Calculated properties

Cu7Nb (space group Fm-3m); DFT (PBEsol); ΔHf: 0.23 eV per atom
Ir3MoPt4 (space group I4/mmm); r2SCAN-L; ΔHf: -0.04 eV per atom
BiBr6InRb2 (space group R3); PET-OMat-S (machine-learned potential); ΔHf: -1.31 eV per atom
CsHg2P (space group I4_1/amd); HSE06 hybrid DFT (remark: doubtful: it includes the strain energy of another functional's geometry); ΔHf: 0.09 eV per atom
SiSr4Zn3 (space group Pmm2); DFT-LDA (remark: doubtful: it includes the strain energy of another functional's geometry); ΔHf: -0.20 eV per atom
Eu2FH3 (space group P-3m1); SevenNet-l3i5 (machine-learned potential); ΔHf: -1.28 eV per atom
Cu4S6SiSn (space group Cm); DFT (PBEsol); ΔHf: -0.43 eV per atom
C8MoSi5W2 (space group R3m); DFT (PBEsol); ΔHf: 0.16 eV per atom
PtSiTa (space group Cmcm); vdW-DF-cx; ΔHf: -0.54 eV per atom
PdAuIn3 (space group P2/m); MACE-MPA-0 (machine-learned potential); ΔHf: -0.32 eV per atom
CuF6Si (space group P-1); HSE06 hybrid DFT; ΔHf: -2.75 eV per atom
In3Al2N2P3 (space group R3m); DFT (PBEsol); ΔHf: -0.25 eV per atom
Ag2AlBiO4 (space group P2/m); SCAN (remark: doubtful: it includes the strain energy of another functional's geometry); ΔHf: -1.36 eV per atom
As3Ga4In4P5 (space group Pmm2); WC (remark: doubtful: it includes the strain energy of another functional's geometry); ΔHf: -0.26 eV per atom
Br6CsMo (space group R-3m); MACE-MPA-0 (machine-learned potential); ΔHf: -1.02 eV per atom
Au2CuSb4 (space group R-3m); HSE06 hybrid DFT; ΔHf: 0.05 eV per atom
C6H7IO3 (space group P1); DFT-LDA (remark: doubtful: it includes the strain energy of another functional's geometry); ΔHf: -0.32 eV per atom
C2TaV2 (space group C2/c); AM05 (remark: doubtful: it includes the strain energy of another functional's geometry); ΔHf: -0.54 eV per atom
BaMgSr2Te4 (space group P-1); SevenNet-l3i5 (machine-learned potential); ΔHf: -1.49 eV per atom
CsCaSbCl6 (space group P312); DFT (PBEsol); ΔHf: -1.73 eV per atom
Ni2Rh3 (space group R-3m); revTPSS (remark: doubtful: it includes the strain energy of another functional's geometry); ΔHf: 0.08 eV per atom
Al3Co3MoNb (space group Pmm2); DFT (PBEsol); ΔHf: -0.16 eV per atom
Ni3Pt2 (space group I4/mmm); SevenNet-0 (machine-learned potential); ΔHf: -0.05 eV per atom
Ni2Pt2RhRu3 (space group I4mm); DFT (PBEsol); ΔHf: 0.01 eV per atom
AlNb4 (space group Fmmm); PET-OMat-S (machine-learned potential); ΔHf: -0.10 eV per atom
LiMoZr2 (space group P4/mmm); PBEsol+SOC (remark: doubtful: it includes the strain energy of another functional's geometry); ΔHf: 0.11 eV per atom
parascandolaite (F3KMg); PBEsol+SOC (remark: doubtful: it includes the strain energy of another functional's geometry); ΔHf: -3.32 eV per atom
KLaTi2O6 (space group Amm2); DFT-LDA (remark: doubtful: it includes the strain energy of another functional's geometry); ΔHf: -3.42 eV per atom
AgK5O2Pt (space group P4/mmm); MACE-MPA-0 (machine-learned potential); ΔHf: -0.76 eV per atom
CClN (space group I4mm); r2SCAN+D4 (remark: doubtful: it includes the strain energy of another functional's geometry); ΔHf: 0.30 eV per atom
C5Ti2WZr2 (space group R3m), R3m chemical order, 12% hetero-pairs; DFT (PBEsol); ΔHf: -0.73 eV per atom
InN6Sc5 (space group P4/mmm); DFT-LDA (remark: doubtful: it includes the strain energy of another functional's geometry); ΔHf: -2.15 eV per atom